Calculations on ZnGaSnP₃ [#20] with HSE06 yield a volume of 22.0 Å³ per atom.